Simulation summary

| crystal | space group | system | method | remark | result |
|---|---|---|---|---|---|
| MgSb2F8 | C2/m | sheet, 2 layers | PBEsol+D3(BJ) | - | ionization potential (IP) 6.66 eV |
| IrRh₃ | I4/mmm | (100)-oriented surface, 9.5 Å thick | MS-B86bl | doubtful | DOS near EF (about ±0.2 eV) 1.298 states/eV per atom |
| stannite Cu₂ZnSnS₄ | - | Mn_{Cu} center, 12.5% Mn substitution | r²SCAN | - | lattice parameter a 5.450 Å; lattice parameter c 10.90 Å; average nearest-neighbor distance at the 4-coordinate dopant site 2.397 Å; volume change per atom 2.205 % |
| ordered Sn₀.₅Ge₀.₅Si₂N₄ | Pm | neutral V_{Si} center (site 1 of 4), simulation box of 28 atoms | r²SCAN | doubtful: the cell, or its vacuum, may be too small for this result | calculated widest gap in the density of states around EF 2.862 eV; calculated energy gap between occupied and unoccupied states 0.165 eV |
| ordered Mg₀.₅Hg₀.₂₅Zn₀.₂₅Te | Pm | neutral V_{Te} center (next to 1 Hg and 3 Mg), 32-atom host supercell, chemical potentials taken from the elemental phases | r2SCAN-L | doubtful: it includes the strain energy of another functional's geometry | formation enthalpy 2.04 eV |
| YbAu₃ | Pmmn | (001)-oriented surface, 5.2 Å thick | HSE | doubtful: the cells may differ in a second way, such as a distortion that only some of them made, so their differences needn't come from the stated change | DOS near EF (about ±0.2 eV) 0.232 states/eV per atom |
| CdBeHg₂Te₄ | I4̄2m | - | vdW-DF2 | - | formation energy from the elements -0.17 eV atom⁻¹ |
| Co₃Ni | R3̄m | (112̄0)-oriented surface, 6.1 Å thick | HSE03 | - | work function 4.20 eV |